Calculations on H at an interstitial site in amorphous Sn-Zn oxide (Sn:Zn = 1:1 at. ratio) (155-atom sample no. 3, Fermi level at the conduction band minimum, against ½H2) with HSE06 (relaxed in HSE06) (remark: a learned potential made the glass; not checked against measurements) yield a formation energy at the most stable site in charge state +1 of -1.09 eV and a lowest formation energy over sites at charge -1, considering only hydride configurations at -1 of 1.01 eV.
Calculations on interstitial H in amorphous In-Sn oxide (In:Sn = 9:1) (153-atom sample no. 6, Fermi level at the conduction band minimum, against ½H2) with DD-PBE0 (remark: a learned potential made the glass; not checked against measurements; includes a lasting rearrangement of the glass) yield a ΔEf of OH adjacent to two trapped electrons at its lowest-energy site (q = -1) of 0.01 eV.
Calculations on interstitial H in amorphous Sn-Zn oxide (Sn:Zn = 1:2) (154-atom sample no. 3, Fermi level at the conduction band minimum, against ½H2) with DFT (r2SCAN) (remark: a learned potential made the glass; not checked against measurements; includes a lasting rearrangement of the glass) yield a ΔEf of OH adjacent to two trapped electrons at its lowest-energy site (q = -1) of -0.08 eV.
With HISS, we obtain for H at an interstitial site in amorphous Ga-Zn oxide (Ga:Zn = 5:1 at. ratio) (174-atom sample no. 2, Fermi level at the conduction band minimum, against ½H2) (remark: a learned potential made the glass; not checked against measurements) a formation energy at the most stable site in charge state +1 of 0.24 eV.